Calculated properties

Compound; Case; Theory; Remark; Ionization potential [eV]
cadmium(II) bromide; 2D form, on the lattice of CdCl2; r²SCAN; -; 7.4
Pb2SeTe; sheet, on the lattice of Sn2SeTe; r²SCAN; doubtful; 4.4
PbFI; 2D form; HSE06; -; 7.2
Ge3TeSeS4; sheet; LDA; doubtful; 5.7
Sb2SeS2; 2D form; PBEsol+D3(BJ); -; 5.3
TiSn3Se8; 2D form; r²SCAN; -; 6.1
lanthanum triiodide; 2D form; HSE06; -; 6.5
WCrO6; 2D form; HSE06; doubtful; 10.2
Mo2S2SeTe; sheet; TASK; doubtful; 5.8
HfSSe; 2D form, on the lattice of TaSSe; r²SCAN+rVV10; -; 6.3
zirconium(IV) sulfide; 2D form; LDA; -; 6.5
HfZrTi2Se8; sheet, +0.5% uniaxial strain in its plane, at right angles to a shortest lattice vector; TASK; -; 5.7
W2MoS6; 2D form; r²SCAN; -; 6.0
Ge2Bi2Se5; 2D form; HSE06; -; 5.9
lead diiodide; 2D form, +1% biaxial strain in its plane; PBEsol; -; 6.4
AgF; sheet, +1% biaxial strain in its plane; LAK; -; 5.5